Calculated properties

When a neutral boron interstitial in Sr$_2$Pd$_2$Zn$_3$ in C2/m (pure-element reservoirs, 28-atom supercell) is calculated with vdW-DF2 (remark: doubtful: it includes the strain energy of another functional's geometry), the formation energy is 2.18 eV.
When a neutral selenium interstitial in alpha-BiSeO$_3$Cl (pure-element reservoirs, 24-atom supercell) is calculated with PBEsol, the formation energy is 1.70 eV.
We ran HSE06 on a neutral magnesium-on-manganese antisite defect (site 1 of 2) in MgMn$_2$P$_2$O$_8$F$_2$ in P1 (pure-element reservoirs, 30-atom supercell) and found that its formation energy is -0.87 eV.
When a neutral copper-on-tin antisite defect in Sr$_2$Cu$_4$SnGe$_3$ in P$\bar{4}$m2 (pure-element reservoirs, 40-atom supercell) is calculated with PET-OMat-S (machine-learned potential), the formation energy is 0.71 eV.
We ran r2SCAN on a neutral silver-on-aluminum antisite defect in Ca$_5$Ag$_2$Al in Fmmm (pure-element reservoirs, 32-atom supercell) and found that its formation energy is -0.01 eV.
We ran rVV10 on a neutral selenium vacancy defect (site 6 of 7) in Ta$_4$MoS$_3$Se$_7$ in R3m (pure-element reservoirs, 45-atom supercell) and found that its formation energy is 2.54 eV.
When a neutral S-on-Te antisite in MoVS3Te in P-6m2 (36-atom cell, from the pure elements) is calculated with r2SCAN (remark: doubtful: it includes the strain energy of another functional's geometry), the formation energy is -1.65 eV.
When a neutral W vacancy (site 1 of 2) in hP16-WB3 in P63/mmc (48-atom cell, B-rich) is calculated with MACE-MPA-0 (machine-learned potential), the formation energy is 1.73 eV.
When a neutral niobium vacancy defect in Sr$_3$Nb$_4$O$_{12}$ in Im$\bar{3}$ (pure-element reservoirs, 38-atom supercell) is calculated with MACE-MPA-0 (machine-learned potential), the formation energy is 5.46 eV.
We ran rMS-RPBEl on a neutral magnesium vacancy defect in Mg$_2$NiCu$_3$ in R$\bar{3}$m (pure-element reservoirs, 24-atom supercell) (remark: doubtful: it includes the strain energy of another functional's geometry) and found that its formation energy is 1.87 eV.
We ran r2SCAN+rVV10 on a neutral molybdenum-on-phosphorus antisite defect in CoMoP$_2$ in P6$_3$/mmc (pure-element reservoirs, 32-atom supercell) and found that its formation energy is 3.49 eV.
We ran PBEsol on a neutral bismuth interstitial in Au$_3$InSnBi in R3 (pure-element reservoirs, 24-atom supercell) (remark: doubtful: the cells may differ in a second way, such as a distortion that only some of them made, so their differences needn't come from the stated change) and found that its formation energy is 0.05 eV.
We ran PBEsol on a neutral mercury vacancy defect (site 2 of 2) in ordered Cd$_{0.25}$Hg$_{0.75}$Te in P$\bar{4}$m2 (pure-element reservoirs, 32-atom supercell) and found that its formation energy is 1.52 eV.
When a neutral tin vacancy defect in Yb$_2$SnGe$_2$ in P4/mbm (pure-element reservoirs, 30-atom supercell) is calculated with PET-OMat-S (machine-learned potential), the formation energy is 0.70 eV.
When a neutral hydrogen interstitial in CsKSeF$_6$ in P312 (pure-element reservoirs, 27-atom supercell) is calculated with HSE06 (remark: doubtful: it includes the strain energy of another functional's geometry), the formation energy is 2.31 eV.
We ran PBEsol on a neutral copper interstitial in KH (potassium hydride) in Fm$\bar{3}$m (32-atom simulation cell, H-rich chemical potentials) and found that its formation energy is 1.92 eV.
We ran HSE06 on a neutral copper-on-titanium antisite defect in Ti$_2$Cu$_3$Al$_3$ in Pmmm (pure-element reservoirs, 32-atom supercell) (remark: doubtful: it includes the strain energy of another functional's geometry) and found that its formation energy is 0.75 eV.
When a neutral oxygen interstitial in SrNi$_4$SbAs$_2$ in P4/mmm (pure-element reservoirs, 32-atom supercell) is calculated with vdW-DF-cx (remark: doubtful: it includes the strain energy of another functional's geometry), the formation energy is -1.64 eV.
We ran HSE06 on a neutral oxygen interstitial in VCo$_3$Si$_5$ in I$\bar{4}$m2 (pure-element reservoirs, 36-atom supercell) (remark: doubtful: it includes the strain energy of another functional's geometry) and found that its formation energy is -1.14 eV.
When a neutral gallium-on-platinum antisite defect in Zr$_4$PtGa$_3$ in Pmm2 (pure-element reservoirs, 32-atom supercell) is calculated with PBEsol, the formation energy is 0.73 eV.
When a neutral yttrium vacancy defect in MgLa$_2$Y in C2/m (pure-element reservoirs, 32-atom supercell) is calculated with MACE-MPA-0 (machine-learned potential), the formation energy is 1.39 eV.
We ran LDA on a neutral silicon vacancy defect (next to 3 Al and 6 Y) in YAlSi in P31m (pure-element reservoirs, 27-atom supercell) (remark: doubtful: it includes the strain energy of another functional's geometry) and found that its formation energy is 2.43 eV.
We ran LDA on a neutral tin-on-selenium antisite defect (next to 1 Ca and 5 Sn) in CaSn$_3$Se$_4$ in Cmmm (pure-element reservoirs, 32-atom supercell) (remark: doubtful: it includes the strain energy of another functional's geometry) and found that its formation energy is 2.40 eV.
We ran r2SCAN on a neutral boron-on-gallium antisite defect in Sc$_2$Rh$_5$GaB$_2$ in P4/mbm (pure-element reservoirs, 40-atom supercell) and found that its formation energy is 2.36 eV.
We ran HSE06 on a neutral F vacancy (site 1 of 2) in Fr2KCdF6 in I4/m (30-atom cell, from the pure elements) (remark: doubtful: it includes the strain energy of another functional's geometry) and found that its formation energy is -0.36 eV.
When a neutral Ni-on-Au antisite in Mg2NiAu4 in I4/mmm (28-atom cell, from the pure elements) is calculated with SOGGA, the formation energy is 0.70 eV.
When a neutral oxygen interstitial in Sc$_2$Ir$_2$O$_7$ in Fd$\bar{3}$m (pure-element reservoirs, 44-atom supercell) is calculated with PBEsol, the formation energy is 1.03 eV.
We ran r2SCAN on a neutral copper-on-indium antisite defect in CuInSn in P4/nmm (pure-element reservoirs, 24-atom supercell) and found that its formation energy is 0.85 eV.
We ran r2SCAN+rVV10 on a neutral cobalt vacancy defect (next to 4 Al and 4 Hf) in HfCo$_3$Al$_2$ in P$\bar{3}$m1 (pure-element reservoirs, 36-atom supercell) (remark: doubtful: it includes the strain energy of another functional's geometry) and found that its formation energy is 1.03 eV.
We ran r2SCAN on a neutral oxygen vacancy defect (4-fold site) in KVS$_2$O$_8$ in R$\bar{3}$ (pure-element reservoirs, 36-atom supercell) (remark: doubtful: it includes the strain energy of another functional's geometry) and found that its formation energy is 2.73 eV.
When a neutral niobium-on-titanium antisite defect (next to 6 N) in Ti$_2$Nb$_2$CN$_3$ in P4/mmm (pure-element reservoirs, 32-atom supercell) is calculated with PET-OMat-S (machine-learned potential), the formation energy is 1.57 eV.
When a neutral oxygen vacancy defect (site 4 of 5) in NaBaScSi$_2$O$_7$ in P2$_1$/m (pure-element reservoirs, 24-atom supercell) is calculated with r2SCAN, the formation energy is 6.22 eV.